Simulation summary

| compound | space group | system | method | remark | result |
|---|---|---|---|---|---|
| Ca2TiSnO6 | P4/mmm | - | SevenNet-0 (machine-learned potential) | without LO-TO splitting | maximum zone-center phonon frequency (no LO-TO splitting) 786 cm⁻¹ |
| TiNb2TaO8 | Pm | biaxially strained by +1.6% in the (010) plane, cell otherwise fixed | SevenNet-l3i5 (machine-learned potential) | - | strain energy 7.455 meV atom⁻¹; average in-plane normal stress (+ tensile, − compressive) 5.867 GPa |
| TaNbO5 | Pmc21 | under uniaxial strain of +1.5% in the [010] direction, other dimensions fixed | PBE | - | nearest-neighbor distance averaged over all atoms 1.864 Å; smallest first-neighbour distance of tantalum 1.822 Å; first-shell Ta bond distance (max.) 2.083 Å |
| GeTiO4 | P312 | - | PBE0 | - | theoretical minimum vertical band gap 6.571 eV |
| HgCdSe2 | P3m1 | - | PBE+D3 | without LO-TO splitting | maximum zone-center phonon frequency (no LO-TO splitting) 195 cm⁻¹ |
| MnFePd2 | P4/mmm | - | PBE | not the ground state | density of electronic states g(E) within roughly 0.2 eV on either side of the Fermi level 1.071 states/eV per atom; mean Fermi speed 3.024 10⁵ m/s; highest spin magnetic moment among all atomic sites 3.753 Bohr magnetons |
| Cu3Ni3In2Sb2 | Pmm2 | - | LDA | - | heat of formation 0.04 eV per atom |
| InAlO3 | Pm-3m | - | PBE | - | atomic volume 10.2 Å3/atom |
| Ti2NbPt | Fm-3m | - | PBE | - | heat of formation -0.53 eV per atom |
| Ta2CoCu | P4/mmm | - | PBEsol | - | atomic volume 14.0 Å3/atom |
| MgPd6Au | P4/mmm | - | PET-OMAD-S (machine-learned potential) | - | atomic volume 15.0 Å3/atom |
| Fe3Ni5 | Pmm2 | - | PBE | - | lattice constant a 2.508 Å; b 7.053 Å; c lattice constant 5.071 Å; mass per unit volume 8.533 g/cm³; nearest-neighbor distance averaged over all atoms 2.487 Å; smallest first-neighbour distance of nickel 2.474 Å |
| Cu2InAl3 | Fmm2 | [001]–[010] shear strain: +2.25% | AM05 | - | density of electronic states g(E) within roughly 0.2 eV on either side of the Fermi level 0.338 states/eV per atom; strain energy 1.109 meV atom⁻¹; shearing stress (τ) 1.033 GPa |
| CdZnO2 | P3m1 | +2% biaxial strain in the (0001) plane, other dimensions held | LDA | - | theoretical Eg 0.00 eV |
| HAsSe3 | R-3 | - | PBE+D3 | - | softest optical mode frequency at q = 0 (negative if unstable) -855.7 cm⁻¹ |
| Ta3Si3CGe5 | P3m1 | - | optB88-vdW | - | atomic volume 20.6 Å3/atom |
| Ga3AlAs2Sb2 | R3m | - | MACE-MPA-0 (machine-learned potential) | - | c44 23.56 GPa |
| Sr2HfZrO6 | P4/m | constrained to the Sr2HfTiO6 lattice | B3LYP | - | theoretical minimum vertical band gap 5.635 eV |
| TaSiC2 | P63mc | - | PBE | - | heat of formation 0.07 eV per atom |
| CuPt | P4/mmm | +0.75% shear strain between [100] and [001] | r2SCAN | - | theoretical Eg 0.00 eV |
| KSbSe2 | P2/c | (100) biaxial strain, ε = -3% | PBE | without LO-TO splitting | maximum zone-center phonon frequency (no LO-TO splitting) 213 cm⁻¹ |
| TiS2 | - | nanosheet | LDA | without LO-TO splitting | maximum zone-center phonon frequency (no LO-TO splitting) 390 cm⁻¹ |
| Cs2TlBiCl6 | Fm-3m | - | PBE | - | heat of formation -1.48 eV per atom |
| CdZnS2 | P3m1 | - | PET-OMAD-S (machine-learned potential) | - | G_VRH 23.88 GPa; Young's modulus E in the Hill approximation 63.95 GPa; c11 95.50 GPa; c12 50.55 GPa; c13 45.61 GPa; c33 123.3 GPa |